Computed values

Hf5Fe4Zn [P4/mmm], (110) surface, 4.4 Å film by HSE06 hybrid DFT → density of states within about 0.2 eV of the Fermi energy 0.578 states/eV per atom
C₄Hf₅N (010) surface [No. 71], 9.2 Å thick film by optPBE-vdW → work function 3.64 eV
AgSc₂Si₂ [No. 127], neutral antisite scandium on the silver sublattice (Sc_Ag), 30-atom host supercell, chemical potentials taken from the elemental phases by r2SCAN meta-GGA → E_form -0.38 eV
CuNiZr₂ (001) surface [No. 11], 5.9 Å thick film by HSE06 hybrid DFT → work function 3.04 eV